Computed values

1. NaEu(CO3)2 (#26): r²SCAN shortest C–O bond length 1.28 Å, shortest Na–O bond length 2.29 Å, shortest Eu–O bond length 2.43 Å
2. Ba3In9Bi2 (#71): r²SCAN first-neighbor distance r(In–In) 2.89 Å, shortest In–Bi bond length 3.15 Å, shortest Ba–In bond length 3.64 Å